| formula | space group | functional | formation enthalpy [eV atom⁻¹] |
|---|---|---|---|
| tetragonal AlZrC2 | P4/mmm, tetragonal | RPA@r²SCAN | -0.09 |